First-principles data

Within r²SCAN+U, rhombohedral WMnSr₂O₆ (R3̄) is found to have a formation energy of -2.60 eV atom⁻¹.
Within DFT (PBE), BaNdCr2O6 (Fm-3m) is found to have a formation energy of -2.47 eV atom⁻¹.
rhombohedral InAu₃Cl₆ (R3̄) was studied in HSEsol, where its formation energy equals -0.64 eV atom⁻¹.
Within DFT (PBE), monoclinic K₂S₃O₁₀ (C2) is found to have a formation energy of -1.49 eV atom⁻¹.
Within r²SCANh, tetragonal MoBe₂ZnN₄ (P4̄2m) is found to have a formation energy of -0.65 eV atom⁻¹.
rhombohedral RuFe₂CoO₆ (R3) was studied in r²SCAN+U, where its formation energy equals -1.43 eV atom⁻¹.
Within r²SCAN+rVV10, monoclinic OsScSr₂O₆ (P2₁/c) is found to have a formation energy of -2.85 eV atom⁻¹.
Within r2SCAN meta-GGA, tetragonal SnCuPd₂ (I4/mmm) is found to have a formation energy of -0.39 eV atom⁻¹.